Computed values

CaCdHf2O6 (Imm2) by DFT-PBEsol -> energy of formation -2.96 eV/atom
CdGaAsSe (R3m, rhombohedral) by DFT-PBEsol -> energy of formation -0.41 eV/atom
Ti₅NbCN₅ (P3m1, trigonal) by SevenNet-0 (machine-learned potential) -> energy of formation -1.53 eV/atom
Sn₁₁C (P3m1, trigonal) by DFT (r2SCAN) -> energy of formation 0.35 eV/atom
HfTiNi₂W₂ (Imm2, orthorhombic) by WC (remark: doubtful: it includes the strain energy of another functional's geometry) -> energy of formation -0.10 eV/atom
MoRh₂ (Cmcm, orthorhombic) by SCAN (remark: doubtful: it includes the strain energy of another functional's geometry) -> energy of formation -0.24 eV/atom
ScMoN₃ (Ama2, orthorhombic) by BLYP (remark: doubtful: it includes the strain energy of another functional's geometry) -> energy of formation -1.07 eV/atom
Y₂PdAuAl₄ (Amm2, orthorhombic) by DFT-PBEsol -> energy of formation -0.78 eV/atom
Ti₂NbSn (Ama2, orthorhombic) by WC (remark: doubtful: it includes the strain energy of another functional's geometry) -> energy of formation -0.29 eV/atom
LaAgTe (P4/nmm, tetragonal) by DFT-PBEsol -> energy of formation -0.87 eV/atom
Cd₂Hg₂ZnSe₅ (Imm2, orthorhombic) by DFT-PBEsol -> energy of formation -0.43 eV/atom
In₂Al₂PAs₃ (R3m, rhombohedral) by DFT-PBEsol -> energy of formation -0.30 eV/atom
Hf₃Pt₃Ge₂C (I-4m2, tetragonal) by DFT-PBEsol -> energy of formation -0.45 eV/atom
CaZn₄Se₅ (I-4m2, tetragonal) by optB88-vdW (remark: doubtful: it includes the strain energy of another functional's geometry) -> energy of formation -0.90 eV/atom
BaCu₂P₂ (I4/mmm, tetragonal) by hybrid DFT (HSE06) (remark: doubtful: it includes the strain energy of another functional's geometry) -> energy of formation -0.53 eV/atom
Nb₂Zn (I4/mmm, tetragonal) by DFT (r2SCAN) -> energy of formation 0.02 eV/atom
TiIr2Cu (P4/mmm) by DFT-PBEsol -> energy of formation -0.51 eV/atom
hafnium(IV) oxide (Pca2₁, orthorhombic) by hybrid DFT (HSE06) -> energy of formation -3.61 eV/atom; vs experiment: HfO2 (monoclinic, P21/c): formation enthalpy -1144.7 kJ/mol (298 K)
magnesium indium selenide (P-42m, tetragonal) by DFT-PBEsol -> energy of formation -0.71 eV/atom
SiWCN (P3m1) by PET-OMat-S (machine-learned potential) -> energy of formation -0.10 eV/atom
HgMg₅S₃Se₃ (P3m1, trigonal) by r²SCAN+D3(BJ) -> energy of formation -1.33 eV/atom
VTaSi (P4/nmm, tetragonal) by DFT (LDA) (remark: doubtful: it includes the strain energy of another functional's geometry) -> energy of formation -0.20 eV/atom
In₃AuO₆ (P-1, triclinic) by RPA@r²SCAN -> energy of formation -1.39 eV/atom
Cd₂Pb₂AsP₂Sb (C2, monoclinic) by hybrid DFT (HSE06) (remark: doubtful: it includes the strain energy of another functional's geometry) -> energy of formation 0.04 eV/atom